According to r²SCAN, ordered Hg₀.₆Zn₀.₄S (Cm) has a formation energy from the elements of -0.5 eV atom⁻¹.